First-principles data

| Compound | Symmetry | Theory | Energy of formation [eV per atom] |
|---|---|---|---|
| LaSn2 | Cmmm | r2SCAN | -0.71 |